Within TPSSh, the point defect Pb(Sr) in Ag2BaF2SrTe2 (space group P4mm, No. 99) (1 out of 4) is found to have a calculated maximum gap around the Fermi energy of 1.971 eV and a calculated HOMO-LUMO energy gap ΔE_HL of 1.971 eV.
Within HSE, the point defect Zn(Ga) in Ga2Se2Te (space group I41md, No. 109) (1 out of 16) is found to have a calculated maximum gap around the Fermi energy of 2.177 eV, a calculated HOMO-LUMO energy gap ΔE_HL of 0.337 eV and a largest on-site spin moment of 0.441 Bohr magnetons.
The point defect Se(Cl) in Cl6Cs2IrNa (space group P-3m1, No. 164) (1 out of 18) was studied in HISS (remark: doubtful), where its calculated maximum gap around the Fermi energy equals 1.966 eV.
Within GGA-PBEsol, the point defect Cd(Tl) (6-fold site) in Cl9Nb2S4Tl5 (space group Immm, No. 71) (1 out of 10) is found to have a calculated maximum gap around the Fermi energy of 1.253 eV and a calculated HOMO-LUMO energy gap ΔE_HL of 0.000 eV.
Within PBE0, the point defect Pd(Ge) in GST124 (space group R3m, No. 160) (1 out of 7) (remark: doubtful) is found to have a calculated maximum gap around the Fermi energy of 0.784 eV and a calculated HOMO-LUMO energy gap ΔE_HL of 0.784 eV.
CaF6Mn (space group R-3, No. 148) was studied in DD-RSH-CAM, where its calculated maximum gap around the Fermi energy equals 9.750 eV, its calculated HOMO-LUMO energy gap ΔE_HL equals 9.750 eV and its largest on-site spin moment equals 2.833 Bohr magnetons.
The point defect Br(O) (site 3 of 4) in monocalcium aluminate (space group P21/m, No. 11) (1 out of 16) was studied in HSE, where its calculated maximum gap around the Fermi energy equals 4.899 eV, its calculated HOMO-LUMO energy gap ΔE_HL equals 1.391 eV, its net magnetic moment of the simulation cell (spin only) equals 1 Bohr magnetons and its largest on-site spin moment equals 0.110 Bohr magnetons.
Within r2SCANh, the point defect C(O) (5-fold site) in Sr2PbO4-type cadmium stannate (1 out of 16) is found to have a calculated maximum gap around the Fermi energy of 1.194 eV, a calculated HOMO-LUMO energy gap ΔE_HL of 1.194 eV, a net magnetic moment of the simulation cell (spin only) of 2 Bohr magnetons and a largest on-site spin moment of 0.703 Bohr magnetons.
S substituting for Se in K2HgSeTe (space group P21/m) (1 in 6) was studied in HSE, where its calculated maximum gap around the Fermi energy equals 1.530 eV and its calculated HOMO-LUMO energy gap ΔE_HL equals 1.530 eV.
Within r²SCAN, O4TiV (space group Pca21, No. 29) (remark: doubtful: the cells may differ in a second way, such as a distortion that only some of them made, so their differences needn't come from the stated change) is found to have a calculated maximum gap around the Fermi energy of 1.164 eV and a calculated HOMO-LUMO energy gap ΔE_HL of 0.441 eV.
Within CAM-B3LYP+SOC, Al3GaSb4 (space group I-42m, No. 121) is found to have a calculated maximum gap around the Fermi energy of 3.732 eV and a calculated HOMO-LUMO energy gap ΔE_HL of 3.732 eV.
Within r2SCAN+rVV10, Hg substituting for Au (next to 2 Br) in Au4FBr3 (space group Cmm2) (1 in 16) is found to have a calculated maximum gap around the Fermi energy of 0.794 eV and a calculated HOMO-LUMO energy gap ΔE_HL of 0.000 eV.
The point defect N(O) (site 1 of 3) in vanadium pentoxide (space group Fdd2, No. 43) (10% N-doped) was studied in GGA-PBEsol (remark: doubtful), where its calculated maximum gap around the Fermi energy equals 1.619 eV. Measurements on undoped V2O5 (Pmmn) find a band gap of 2.23 eV.
Within HSE, the point defect Br(Se) in Cu3NbSeTe3 (space group R3m, No. 160) (1 out of 4) is found to have a calculated maximum gap around the Fermi energy of 1.413 eV and a calculated HOMO-LUMO energy gap ΔE_HL of 0.000 eV.
The neutral point defect V(I) in cesium calcium iodide (space group R-3c, No. 167) (30 atoms per supercell) was studied in r²SCAN, where its calculated maximum gap around the Fermi energy equals 2.854 eV and its calculated HOMO-LUMO energy gap ΔE_HL equals 0.644 eV.
A neutral F vacancy (site 1 of 6) in NaCuZr2F11 (space group P-1) (30-atom cell) was studied in HISS, where its calculated maximum gap around the Fermi energy equals 2.369 eV, its calculated HOMO-LUMO energy gap ΔE_HL equals 1.209 eV, its net magnetic moment of the simulation cell (spin only) equals 1 Bohr magnetons and its largest on-site spin moment equals 0.884 Bohr magnetons.
Ba2LaO6Ru (space group R-3, No. 148) was studied in vdW-DF2 (remark: not the ground state), where its calculated maximum gap around the Fermi energy equals 0.279 eV and its calculated HOMO-LUMO energy gap ΔE_HL equals 0.279 eV.
KLaO6Ti2 (space group Imm2, No. 44) was studied in optB86b-vdW, where its calculated maximum gap around the Fermi energy equals 1.958 eV and its calculated HOMO-LUMO energy gap ΔE_HL equals 1.958 eV.
orthorhombic perovskite potassium niobate was studied in DSH, where its calculated maximum gap around the Fermi energy equals 4.653 eV and its calculated HOMO-LUMO energy gap ΔE_HL equals 4.653 eV.
The neutral point defect V(O) (site 5 of 8) in GeO8Sn3 (space group Cm, No. 8) (36 atoms per supercell) was studied in HSE, where its calculated maximum gap around the Fermi energy equals 2.491 eV and its calculated HOMO-LUMO energy gap ΔE_HL equals 2.491 eV.
Within M06-SX, Au substituting for Ag in ScAgSn2Se4 (space group P2/m) (1 in 4) (remark: doubtful: the cells may differ in a second way, such as a distortion that only some of them made, so their differences needn't come from the stated change) is found to have a calculated maximum gap around the Fermi energy of 0.933 eV and a calculated HOMO-LUMO energy gap ΔE_HL of 0.933 eV.
CrHO2 (space group Cc, No. 9) was studied in HSE, where its calculated maximum gap around the Fermi energy equals 4.568 eV, its calculated HOMO-LUMO energy gap ΔE_HL equals 4.568 eV and its largest on-site spin moment equals 2.584 Bohr magnetons. Measurements on CrHO2 (phase not stated) find an optical gap of 3.0 eV (n-type inner layer of passive film on Cr, pH 8.5 buffer, photocurrent spectroscopy).
PbO (space group I4/m) was studied in HSE, where its calculated maximum gap around the Fermi energy equals 2.091 eV and its calculated HOMO-LUMO energy gap ΔE_HL equals 2.091 eV. In experiments on PbO (α-PbO litharge, tetragonal, P4/nmm), the band gap is 1.92 eV.
Within HSE, the neutral point defect Mg(S) in kononovite (FMgNaO4S) (32 atoms per supercell) is found to have a calculated maximum gap around the Fermi energy of 3.224 eV, a calculated HOMO-LUMO energy gap ΔE_HL of 1.882 eV, a net magnetic moment of the simulation cell (spin only) of 2 Bohr magnetons and a largest on-site spin moment of 0.704 Bohr magnetons.
Within GGA-PBEsol, the point defect Pb(Ag) in Ag2GeMgS4 (space group Pmn21, No. 31) (6.25% Pb-doped) (remark: doubtful: the cell may not be fully relaxed) is found to have a calculated maximum gap around the Fermi energy of 0.969 eV.
Within GGA-PBEsol, Hg substituting for Al (site 1 of 2) in GaAl3As4 (space group I-42m) (1 in 12) is found to have a calculated maximum gap around the Fermi energy of 1.069 eV and a calculated HOMO-LUMO energy gap ΔE_HL of 0.000 eV. Measurements on undoped Ga0.25Al0.75As (alloy, F-43m) find a band gap of 2.0 eV (300 K, indirect, Schottky barrier photoresponse).
The point defect Sr(Nb) in cation-ordered rock-salt lithium orthoniobate (1 out of 4) was studied in HSE (remark: doubtful), where its calculated maximum gap around the Fermi energy equals 2.830 eV.
Within B1WC, HfSnSi2O8 (space group Cmmm) is found to have a calculated maximum gap around the Fermi energy of 4.522 eV and a calculated HOMO-LUMO energy gap ΔE_HL of 4.522 eV.
The point defect Ag(Ge) (site 4 of 8) in Ge8SSe6Te (space group P1, No. 1) (1 out of 24) was studied in HSE (remark: doubtful: it relaxed to a cell whose proportions differ from the given one's by over 8%), where its calculated maximum gap around the Fermi energy equals 0.537 eV and its calculated HOMO-LUMO energy gap ΔE_HL equals 0.000 eV.
The neutral point defect N(P) (site 1 of 2) in Al2In2NP3 (space group Pmm2, No. 25) (32 atoms per supercell) was studied in HSE03, where its calculated maximum gap around the Fermi energy equals 0.536 eV and its calculated HOMO-LUMO energy gap ΔE_HL equals 0.536 eV.
Rb2Te5 (space group C2/m) was studied in HSE, where its calculated maximum gap around the Fermi energy equals 0.981 eV and its calculated HOMO-LUMO energy gap ΔE_HL equals 0.981 eV.
Within HSE06+D3(BJ), HfSn2PtSe8 (space group P3m1) is found to have a calculated maximum gap around the Fermi energy of 0.619 eV and a calculated HOMO-LUMO energy gap ΔE_HL of 0.619 eV.